Simulation summary

hexagonal dipalladium silicide (Pd2Si) (space group P-62m), stoichiometric compound / PBEsol + transition-state theory with r2SCAN vibrations (remark: the same calculation in r2SCAN missed its lab check on diffusion in compounds; the vibrations may not be converged with the k-points; the crystal distorts easily, so it may depend on the cell; may be far off, as the crystal is nearly unstable; a lower path may exist) / log10 of the net-transport (not tracer) diffusivity of Si in cm²/s at 100 °C (along c): -18.0 / log10 of the net-transport (not tracer) diffusivity of Si in cm²/s at 300 °C (along c): -14.2 / log10 of the net-transport (not tracer) diffusivity of Si in cm²/s at 400 °C (along c): -13.3
cubic cobalt monosilicide (CoSi) (space group P2_13), stoichiometric compound / RPBE + transition-state theory with r2SCAN vibrations (remark: the same calculation in r2SCAN missed its lab check on diffusion in compounds; the vibrations' electronic state is unsure; a lower path may exist) / log10 of the net-transport (not tracer) diffusivity of Si in cm²/s at 100 °C: -33.9 / log10 of the net-transport (not tracer) diffusivity of Si in cm²/s at 300 °C: -22.2 / log10 of the net-transport (not tracer) diffusivity of Si in cm²/s at 400 °C: -19.0